According to PET-OMAD-S (machine-learned potential), Al2Zn2CaBa [P-3m1, no. 164] has an elastic constant C44 of 19.77 GPa, a Poisson's ratio (Hill average) of 0.238, a longitudinal speed of sound in a polycrystal of 4.333 km/s, a transverse speed of sound in a polycrystal of 2.542 km/s and an elastic Debye temperature of 289.6 K.
According to MACE-MPA-0 (machine-learned potential), ZnAgNiSr [R3m, no. 160] has an elastic constant C44 of 14.58 GPa, a Poisson's ratio (Hill average) of 0.295, a longitudinal speed of sound in a polycrystal of 3.530 km/s, a transverse speed of sound in a polycrystal of 1.903 km/s and an elastic Debye temperature of 224.0 K.
According to PET-OMat-S (machine-learned potential), Ta2GeC [R3m] has an elastic constant C44 of 149.8 GPa, a Poisson's ratio (Hill average) of 0.270, a longitudinal speed of sound in a polycrystal of 5.291 km/s, a transverse speed of sound in a polycrystal of 2.969 km/s and an elastic Debye temperature of 406.0 K.
At the PET-OMAD-S (machine-learned potential) level, AlInTi2C [P4/mmm, no. 123] shows an elastic constant C44 of 77.57 GPa, a Poisson's ratio (Hill average) of 0.276, a longitudinal speed of sound in a polycrystal of 6.461 km/s, a transverse speed of sound in a polycrystal of 3.597 km/s and an elastic Debye temperature of 489.1 K.
According to PET-OMat-S (machine-learned potential), Rh9NbTa2 [P-3m1, no. 164] has an elastic constant C44 of 129.2 GPa, a Poisson's ratio (Hill average) of 0.257, a longitudinal speed of sound in a polycrystal of 5.848 km/s, a transverse speed of sound in a polycrystal of 3.346 km/s and an elastic Debye temperature of 451.1 K.
According to PET-OMAD-S (machine-learned potential), ZnMgLi2As2 [P-4m2, no. 115] has an elastic constant C44 of 9.04 GPa, a Poisson's ratio (Hill average) of 0.308, a longitudinal speed of sound in a polycrystal of 4.014 km/s, a transverse speed of sound in a polycrystal of 2.114 km/s and an elastic Debye temperature of 267.4 K.
At the MACE-MPA-0 (machine-learned potential) level, Zn4Rh2GeSi [P-6m2, no. 187] shows an elastic constant C44 of 43.01 GPa, a Poisson's ratio (Hill average) of 0.350, a longitudinal speed of sound in a polycrystal of 4.927 km/s, a transverse speed of sound in a polycrystal of 2.368 km/s and an elastic Debye temperature of 319.8 K.
At the PET-OMat-S (machine-learned potential) level, Ag4BaAs2 [R-3m, no. 166] shows an elastic constant C44 of 11.19 GPa, a Poisson's ratio (Hill average) of 0.395, a longitudinal speed of sound in a polycrystal of 3.170 km/s, a transverse speed of sound in a polycrystal of 1.321 km/s and an elastic Debye temperature of 157.4 K.
At the PBEsol level, Hg8S6SeTe [R3m] shows an elastic constant C44 of 12.42 GPa, a Poisson's ratio (Hill average) of 0.378, a longitudinal speed of sound in a polycrystal of 3.114 km/s, a transverse speed of sound in a polycrystal of 1.378 km/s and an elastic Debye temperature of 154.7 K.
According to PET-OMAD-S (machine-learned potential), Cd2Pb3S5 [R-3m, no. 166] has an elastic constant C44 of 31.82 GPa, a Poisson's ratio (Hill average) of 0.333, a longitudinal speed of sound in a polycrystal of 3.657 km/s, a transverse speed of sound in a polycrystal of 1.829 km/s and an elastic Debye temperature of 214.4 K.
At the PET-OMat-S (machine-learned potential) level, In2Zn2CaBa [P-3m1, no. 164] shows an elastic constant C44 of 13.64 GPa, a Poisson's ratio (Hill average) of 0.255, a longitudinal speed of sound in a polycrystal of 3.339 km/s, a transverse speed of sound in a polycrystal of 1.916 km/s and an elastic Debye temperature of 208.4 K.
According to PBEsol, Cu2TlAlS4 [I-4] has an elastic constant C44 of 38.99 GPa, a highest zone-centre vibration of the computed cell of 411.4 cm⁻¹, a Poisson's ratio (Hill average) of 0.340, a longitudinal speed of sound in a polycrystal of 4.729 km/s, a transverse speed of sound in a polycrystal of 2.331 km/s and an elastic Debye temperature of 287.9 K.
According to SevenNet-0 (machine-learned potential), BaRh3B2 [P6/mmm] has an elastic constant C44 of 54.73 GPa, a Poisson's ratio (Hill average) of 0.343, a longitudinal speed of sound in a polycrystal of 5.050 km/s, a transverse speed of sound in a polycrystal of 2.467 km/s and an elastic Debye temperature of 338.0 K.
According to PBEsol, IrMoZrTi [F-43m, no. 216] has an elastic constant C44 of 72.98 GPa, a Drude plasma energy (mean over directions) of 5.150 eV, a resistivity times mean free path, ρλ (mean over directions) of 8.006 10⁻¹⁶ Ω m², a Poisson's ratio (Hill average) of 0.316, a longitudinal speed of sound in a polycrystal of 5.399 km/s and a transverse speed of sound in a polycrystal of 2.799 km/s.
According to PET-MAD-S 1.6 (machine-learned potential), AuCa2O2Cl [R-3m, no. 166] has an elastic constant C44 of 16.70 GPa, a Poisson's ratio (Hill average) of 0.341, a longitudinal speed of sound in a polycrystal of 4.316 km/s, a transverse speed of sound in a polycrystal of 2.121 km/s and an elastic Debye temperature of 265.7 K.
According to PET-MAD-S 1.6 (machine-learned potential), Zn3Hg2Se4Te [R3m, no. 160] has an elastic constant C44 of 18.63 GPa, a Poisson's ratio (Hill average) of 0.321, a longitudinal speed of sound in a polycrystal of 3.476 km/s, a transverse speed of sound in a polycrystal of 1.784 km/s and an elastic Debye temperature of 199.7 K.
At the PET-OMAD-S (machine-learned potential) level, ScInN2 [R-3m] shows an elastic constant C44 of 82.30 GPa, a Poisson's ratio (Hill average) of 0.258, a longitudinal speed of sound in a polycrystal of 6.919 km/s, a transverse speed of sound in a polycrystal of 3.951 km/s and an elastic Debye temperature of 573.5 K.
In the lab, TlCl (CsCl type, Pm-3m) shows a Poisson's ratio of 0.33 (300 K, Hill average from single-crystal constants, ultrasonic pulse). At the PBEsol level, rock-salt TlCl [Fm-3m, no. 225] shows an elastic constant C44 of 3.30 GPa and a Poisson's ratio (Hill average) of 0.352.
At the PET-OMat-S (machine-learned potential) level, Ga7NAs6 [R3m] shows an elastic constant C44 of 31.51 GPa, a Poisson's ratio (Hill average) of 0.299, a Vickers hardness (empirical estimate) of 4.377 GPa, a longitudinal speed of sound in a polycrystal of 4.447 km/s, a transverse speed of sound in a polycrystal of 2.380 km/s and an elastic Debye temperature of 282.2 K.
At the SevenNet-l3i5 (machine-learned potential) level, MoNbTi6C4 [R3m, no. 160] shows an elastic constant C44 of 68.60 GPa, a Poisson's ratio (Hill average) of 0.311, a longitudinal speed of sound in a polycrystal of 6.771 km/s, a transverse speed of sound in a polycrystal of 3.544 km/s and an elastic Debye temperature of 499.2 K.
According to PBEsol, IrRhCuSi [F-43m] has an elastic constant C44 of 102.4 GPa, a Drude plasma energy (mean over directions) of 5.720 eV, a resistivity times mean free path, ρλ (mean over directions) of 11.14 10⁻¹⁶ Ω m², a Poisson's ratio (Hill average) of 0.347, a longitudinal speed of sound in a polycrystal of 5.530 km/s and a transverse speed of sound in a polycrystal of 2.675 km/s.
According to MACE-MPA-0 (machine-learned potential), ZnHgCd2S4 [P3m1, no. 156] has an elastic constant C44 of 14.06 GPa, a Poisson's ratio (Hill average) of 0.355, a longitudinal speed of sound in a polycrystal of 3.813 km/s, a transverse speed of sound in a polycrystal of 1.809 km/s and an elastic Debye temperature of 207.4 K.
At the PBEsol level, ZnRhZrMg [F-43m, no. 216] shows an elastic constant C44 of 60.17 GPa, a Drude plasma energy (mean over directions) of 4.511 eV, a resistivity times mean free path, ρλ (mean over directions) of 10.65 10⁻¹⁶ Ω m², a Poisson's ratio (Hill average) of 0.347, a longitudinal speed of sound in a polycrystal of 5.049 km/s and a transverse speed of sound in a polycrystal of 2.445 km/s.
According to PET-MAD-S 1.6 (machine-learned potential), KFr2AsH2F4 [I4/mmm, no. 139] has an elastic constant C44 of 12.37 GPa, a Poisson's ratio (Hill average) of 0.210, a longitudinal speed of sound in a polycrystal of 3.270 km/s, a transverse speed of sound in a polycrystal of 1.982 km/s and an elastic Debye temperature of 238.0 K.